Q: What does GGA-PBEsol give for a neutral Fe-on-Cr antisite (Fe(Cr)) in KFeCr2O8 in C2/m, monoclinic (36-atom supercell) (remark: not the ground state; doubtful: the moment doesn't fit the electron count, so bands are partly filled on this k-mesh)?
A: The net spin moment of the cell is 16.78 μB and the largest spin moment on one atom is 3.647 μB.

Task: estimate the GGA-PBEsol result for a Ge substitutional on In (Ge(In)) (site 1 of 2) in ZnIn2MnO6 in R3, rhombohedral (substitution level 1/8).
Answer: net spin moment of the cell 11.06 μB and largest spin moment on one atom 2.359 μB

Q: What does HLE16 give for Sb substituting for Mg in Mg2SiO4 in Fd-3m (1 in 16)?
A: The net spin moment of the cell is 0.997 μB and the largest spin moment on one atom is 0.297 μB.

Task: estimate the r²SCAN result for an In substitutional on Ti (In(Ti)) (site 1 of 2) in La2Ti2SiO9 in C2/m, monoclinic (substitution level 1/4) (remark: doubtful).
Answer: net spin moment of the cell 1 μB

Task: estimate the r²SCAN result for a neutral Li-on-Mn antisite (Li(Mn)) in LiMnSb in P4/nmm, tetragonal (24-atom supercell) (remark: doubtful: the moment doesn't fit the electron count, so bands are partly filled on this k-mesh).
Answer: net spin moment of the cell 4.439 μB and largest spin moment on one atom 4.343 μB

Task: estimate the r²SCAN+D3(BJ) result for the neutral Ba vacancy (Vac(Ba)) in BaTiV2O8 in C2/m, monoclinic (48-atom supercell).
Answer: net spin moment of the cell 2 μB and largest spin moment on one atom 0.173 μB

Q: What does r²SCAN+D3(BJ) give for a Te substitutional on Br (Te(Br)) in CuH6N2Br in C2/c, monoclinic (25% Te doping)?
A: The net spin moment of the cell is 1 μB and the largest spin moment on one atom is 0.229 μB.

Q: What does r²SCAN give for a neutral Te vacancy (next to 6 Sr) in Sr4CaTe5 in I4/mmm (30-atom cell)?
A: The net spin moment of the cell is 0.000 μB and the largest spin moment on one atom is 0.000 μB.

Q: What does HSE give for an Ag substitutional on Mn (Ag(Mn)) (next to 4 Co and 4 Mn) in Mn2CoAl in F-43m, cubic (substitution level 1/16) (remark: doubtful: the run may have ended in a false, metastable or unconverged electronic or spin state)?
A: The net spin moment of the cell is 64 μB and the largest spin moment on one atom is 3.813 μB.

Task: estimate the GGA-PBEsol result for a neutral U-on-Cu antisite (U(Cu)) in Ba2UCu2S5 in C2/m, monoclinic (30-atom supercell).
Answer: net spin moment of the cell 10.99 μB and largest spin moment on one atom 2.215 μB

Q: What does r²SCAN+rVV10 give for a Mn substitutional on Cu (Mn(Cu)) in chalcopyrite CuAlTe2 (substitution level 1/8)?
A: The net spin moment of the cell is 4.074 μB and the largest spin moment on one atom is 4.017 μB.

Q: What does LDA give for a Cd substitutional on Hf (Cd(Hf)) in monoclinic HfO2 (25% Cd doping)?
A: The net spin moment of the cell is 2 μB and the largest spin moment on one atom is 0.405 μB.